DFT results

| Crystal | Case | Theory | Remark | Arrhenius activation energy of the reaction from the adsorbed state (250 °C) [eV] | Log10 of the rate constant of the reaction from the adsorbed state in s⁻¹ (250 °C) | Log10 of the reverse rate constant in s⁻¹ (250 °C) | Log10 of the forward rate per site in s⁻¹, ignoring the reverse reaction (250 °C) |
|---|---|---|---|---|---|---|---|
| methylated amorphous SiO2 (a model of SiOCH), with 2.8 Si-CH3 and 1.4 OH per nm² | reaction O-H* + Ru(PhEt)(Et-chd) → O-Ru(PhEt)(Et-chd·H)* (Ru(PhEt)(Et-chd) = (1-ethyl-1,4-cyclohexadiene)(ethylbenzene)ruthenium) at a full inhibitor layer of bis(dimethylamino)dimethylsilane (bound by SiMe2(NMe2)2 + H* → SiC4H12N* + C2H7N; 0.7 per nm²), 1.45 nm² cell, gas at 10 Pa | transition-state theory on HSE06-D3(BJ)//r2SCAN+rVV10 | not checked against measurements; one patch of a glass that a learned potential made; the slab may have a lower form; with estimated vibrations | 1.94 | -6.0 | 2.8 | -14.4 |